First-principles data

Formula & Case & Method & Remark & Result \\
\hline
a-In–Ga–Zn–O with cation ratio In:Ga:Zn = 3:2:1 & Ga atom (with a share of the trapped electrons; neighbours O at 1.86, 1.89 and 1.95 Å; nearest metal Zn at 2.71 Å; 1.67 Å from the defect) at an O vacancy (charge 0; the missing O was bonded to 2 In, 1 Ga and 1 Zn; nearest metals Zn at 1.5 Å, Ga at 1.7 Å, In at 2.2 Å, In at 2.7 Å and In at 3.2 Å) & r2SCAN ΔSCF & not checked against measurements; a learned potential made the glass & Ga 2p BE shift vs. mean Ga BE of the defect-free film -0.39 eV \\
Ga-Zn-O in the amorphous phase (Ga:Zn at. ratio 2:1) & nearest metal to an H on metal at an O vacancy holding two H (charge 0) & r2SCAN ΔSCF & not checked against measurements; a learned potential made the glass & avg. ΔBE(Ga 2p) (15 Ga sites, vs. mean Ga BE of the defect-free film) -0.09 eV; lowest shift in Ga 2p core-electron binding energy (ΔCEBE) among 15 gallium sites, measured from the gallium mean in the defect-free film -0.71 eV; shift in Ga 2p core-electron binding energy (ΔCEBE) from the Ga average of the film without defects, maximum of 15 gallium sites 0.42 eV; 1σ spread of the Ga 2p core-level binding-energy shift over 15 sites where that atom is Ga 0.33 eV \\